Simulation summary

We ran r2SCAN meta-GGA on Cu6Mg12Pd in Im-3 and found that its interband ε2 (0.5 eV) is 91, its interband ε2 (0.75 eV) is 84, its interband ε2 (1 eV) is 98, its interband ε2 (1.25 eV) is 56, its interband ε2 (1.5 eV) is 31 and its interband ε2 (2 eV) is 14.
When RhSn2Sr2 in C2/m is calculated with r2SCAN meta-GGA, the interband ε2 (0.5 eV) is 43, the interband ε2 (0.75 eV) is 29, the interband ε2 (1 eV) is 18, the interband ε2 (1.25 eV) is 18, the interband ε2 (1.5 eV) is 14 and the interband ε2 (2 eV) is 14.
When FeMn3 in I4/mmm is calculated with r2SCAN meta-GGA, the interband ε2 (3 eV) is 19 and the interband ε2 (5 eV) is 6.8.
When Ca2Ge3Ir4Ta in P-4m2 is calculated with r2SCAN meta-GGA, the interband ε2 (0.5 eV) is 32, the interband ε2 (0.75 eV) is 28, the interband ε2 (1 eV) is 19, the interband ε2 (1.25 eV) is 19, the interband ε2 (1.5 eV) is 20 and the interband ε2 (2 eV) is 18.